[r²SCAN] InGaZnO4 (amorphous, low density, 5.53 g/cm³), Ga atom (bonded to 4 O; 3.21 Å from the defect) at an O vacancy (charge +2; the missing O was bonded to 2 In and 1 Ga; nearest metals In at 2.1 Å, In at 2.5 Å, Ga at 2.6 Å, Ga at 3.2 Å and Zn at 3.6 Å) (remark: such values missed their lab check; a learned potential made the glass; includes a lasting rearrangement of the glass): ⁷¹Ga C_Q = 21.2 MHz, electric-field-gradient (EFG) asymmetry η = 0.34
[r²SCAN] amorphous phase of In-Ga-Zn-O with 2:2:1 cation stoichiometry, Ga atom (bonded to 5 O; 3.04 Å from the defect) at interstitial H (charge +1; as a hydroxyl; nearest metals Zn at 2.3 Å, Zn at 2.5 Å, In at 2.7 Å, Ga at 2.9 Å and Ga at 3.0 Å) (remark: such values missed their lab check; a learned potential made the glass; includes a lasting rearrangement of the glass): ⁷¹Ga C_Q = -10.3 MHz, electric-field-gradient (EFG) asymmetry η = 0.46
[HSE06 on r2SCAN geometries] amorphous In-Ga oxide (In:Ga = 1:2), Ga atom (bonded to 5 O; to 6 O without the defect; 2.46 Å from the defect) at an O vacancy (charge +2; the missing O was bonded to 2 In and 2 Ga; nearest metals In at 2.1 Å, Ga at 2.4 Å, Ga at 2.5 Å, In at 2.5 Å and Ga at 3.6 Å) (remark: such values missed their lab check; a learned potential made the glass): ⁷¹Ga C_Q = 24.1 MHz
[HSE06 on r2SCAN geometries] glassy Ga2O3, Ga atom (bonded to 5 O at 1.91 to 1.93 Å), non-defective cell, melt-quench realization 2 (remark: such values missed their lab check; a learned potential made the glass): ⁷¹Ga C_Q = 15.2 MHz
[r²SCAN] amorphous In-Ga-O with In:Ga = 1:1, Ga atom (bonded to 4 O and 1 H; to 5 O without the defect; 1.91 Å from the defect) at an O vacancy holding two H (charge 0; as two H on metals; the missing O was bonded to 1 In and 2 Ga; nearest metals Ga at 1.9 Å, Ga at 2.0 Å, In at 2.2 Å, In at 3.2 Å and Ga at 3.2 Å) (remark: such values missed their lab check; a learned potential made the glass): ⁷¹Ga C_Q = -20.5 MHz, electric-field-gradient (EFG) asymmetry η = 0.81
[LAK on r2SCAN geometries] amorphous In-Ga-Zn oxide (In:Ga:Zn = 2:3:1), Ga atom (bonded to 4 O at 1.84 to 1.86 Å), defect-free, quenched sample 1 (remark: such values missed their lab check; a learned potential made the glass): ⁷¹Ga C_Q = -7.5 MHz
[HSE06 on r2SCAN geometries] amorphous Ga-Zn oxide (Ga:Zn = 5:1), Ga atom (bonded to 4 O and 1 H; to 4 O without the defect; 2.10 Å from the defect) at interstitial H (charge -1; as H on metal; nearest metals Ga at 1.6 Å, Ga at 2.1 Å, Ga at 3.0 Å, Ga at 3.1 Å and Zn at 3.3 Å) (remark: such values missed their lab check; a learned potential made the glass; usually not the lowest form at this charge; includes a lasting rearrangement of the glass; the sign means little, as η is near 1): ⁷¹Ga C_Q = -18.5 MHz
[HSE06 on r2SCAN geometries] amorphous In-Ga-O with In:Ga = 1:5, Ga atom (bonded to 5 O; 3.15 Å from the defect) at an O vacancy holding two H (charge 0; as two H on metals; the missing O was bonded to 1 In and 3 Ga; nearest metals Ga at 2.1 Å, Ga at 2.1 Å, In at 2.3 Å, Ga at 2.8 Å and In at 3.5 Å) (remark: such values missed their lab check; a learned potential made the glass): ⁷¹Ga C_Q = 11.6 MHz
[r²SCAN] amorphous phase of In-Ga-Zn-O with 1:3:2 cation stoichiometry, Ga atom (bonded to 4 O; 3.66 Å from the defect) at an O vacancy holding one H (charge -1; as H on metal; the missing O was bonded to 1 In, 1 Ga and 2 Zn; nearest metals Ga at 1.5 Å, Zn at 1.9 Å, Zn at 2.6 Å, In at 2.7 Å and Ga at 3.6 Å) (remark: such values missed their lab check; a learned potential made the glass; it may ionize in a larger cell; metals trap two of the electrons, and in HSE06 such forms are almost never as stable as charge +1): ⁷¹Ga C_Q = -19.0 MHz, electric-field-gradient (EFG) asymmetry η = 0.29
[HSE06 on r2SCAN geometries] amorphous In-Ga-Zn oxide (In:Ga:Zn = 1:4:1), Ga atom (bonded to 4 O at 1.81 to 1.89 Å) (the higher in coupling of 2 such), defect-free, quenched sample 2 (remark: such values missed their lab check; a learned potential made the glass): ⁷¹Ga C_Q = 13.8 MHz
[r²SCAN] amorphous Ga-Zn-O with Ga:Zn = 2:1, Ga atom (bonded to 4 O; 3.98 Å from the defect) at interstitial H (charge -1; as H on metal; nearest metals Ga at 1.6 Å, Ga at 2.1 Å, Ga at 2.9 Å, Zn at 3.1 Å and Zn at 3.2 Å) (remark: such values missed their lab check; a learned potential made the glass; usually not the lowest form at this charge; includes a lasting rearrangement of the glass): ⁷¹Ga C_Q = 5.6 MHz, electric-field-gradient (EFG) asymmetry η = 0.52
[HSE06 on r2SCAN geometries] amorphous phase of In-Ga-Zn-O with 1:2:1 cation stoichiometry, Ga atom (bonded to 5 O; 3.53 Å from the defect) at interstitial H (charge -1; as H on metal; nearest metals In at 1.8 Å, Ga at 2.2 Å, Ga at 2.7 Å, Zn at 3.1 Å and In at 3.1 Å) (remark: such values missed their lab check; a learned potential made the glass; usually not the lowest form at this charge): ⁷¹Ga C_Q = 13.0 MHz
[LAK on r2SCAN geometries] amorphous phase of In-Ga-Zn-O with 4:1:1 cation stoichiometry, Ga atom (bonded to 4 O; to 5 O without the defect; 2.00 Å from the defect) at an O vacancy (charge 0; the missing O was bonded to 1 In and 2 Ga; nearest metals Ga at 1.4 Å, In at 1.9 Å, Ga at 2.0 Å, In at 3.5 Å and In at 3.6 Å) (remark: such values missed their lab check; a learned potential made the glass; the sign means little, as η is near 1): ⁷¹Ga C_Q = -21.1 MHz
[HSE06 on r2SCAN geometries] amorphous In-Ga-O with In:Ga = 3:1, Ga atom (bonded to 6 O; to 5 O without the defect; 3.95 Å from the defect) at an O vacancy holding one H (charge -1; as H on metal; the missing O was bonded to 3 In and 1 Ga; nearest metals Ga at 1.3 Å, In at 1.7 Å, In at 2.6 Å, In at 2.6 Å and In at 3.7 Å) (remark: such values missed their lab check; a learned potential made the glass; metals trap two of the electrons, and in HSE06 such forms are almost never as stable as charge +1): ⁷¹Ga C_Q = -4.6 MHz
[HSE06 on r2SCAN geometries] amorphous phase of In-Ga-Zn-O with 1:3:6 cation stoichiometry, Ga atom (bonded to 4 O; 2.70 Å from the defect) at interstitial H (charge -1; as H on metal; nearest metals Ga at 1.6 Å, Zn at 1.9 Å, Zn at 2.6 Å, Ga at 2.7 Å and Ga at 3.1 Å) (remark: such values missed their lab check; a learned potential made the glass; usually not the lowest form at this charge): ⁷¹Ga C_Q = -10.7 MHz